Q: What does DFT-HSE06 give for a nanosheet of Sb2Se3?
A: The CBM depth below vacuum is 3.67 eV.

Q: What does HSE12s give for the (100) surface of In2Ga2AlSb5 [I-4m2] (6.7 Å film)?
A: The CBM depth below vacuum is 4.53 eV.

Task: estimate the HISS+SOC result for the (010) In5AsSb4 surface [#8] (6.8 Å thick film).
Answer: CBM depth below vacuum 4.29 eV

Q: What does DFT-PBEsol give for the (11-20) LaAuO surface [#166] (8.1 Å thick film)?
A: The CBM depth below vacuum is 2.86 eV.

Q: What does DFT-r2SCAN give for a film with its surfaces parallel to the (100) planes of MgBiS2Br (~13 Å thick, indexed on the ordered crystal's axes, outermost Bi replaced by La)?
A: The CBM depth below vacuum is 1.88 eV.

Task: estimate the DFT-HSE06 result for the (101) Sr2SbBr surface [#141] (5.8 Å thick film).
Answer: CBM depth below vacuum 1.62 eV

Task: estimate the r2SCAN+D4 result for a film with its surfaces parallel to the (11-20) planes of In4P3As (≈10-Å-thick layer, film plane {110} in the underlying cubic frame).
Answer: CBM depth below vacuum 3.99 eV

Q: What does MS-B86bl give for the (11-20) CaHgSn surface [#186] (9.6 Å thick film)?
A: The CBM depth below vacuum is 3.34 eV.

Q: What does DFT-HSE06 give for the (11-20) Cd2Zn3S2Se3 surface [#160] (6.0 Å thick film)?
A: The CBM depth below vacuum is 3.58 eV.

Task: estimate the DFT-PBEsol result for the (11-20) Al4PAs3 surface [#156] (6.0 Å thick film).
Answer: CBM depth below vacuum 4.54 eV

Q: What does r2SCAN+D3(BJ)-ATM give for the (001) KAuS3 surface [#15] (3.4 Å thick film)?
A: The CBM depth below vacuum is 2.70 eV.

Task: estimate the DFT-PBEsol result for the (11-20) Ca3SeC3 surface [#187] (8.1 Å thick film).
Answer: CBM depth below vacuum 2.34 eV